According to evGW0@r2SCAN, NaS in R3m (keeping the NaSe lattice) has a computed band gap of 3.6 eV.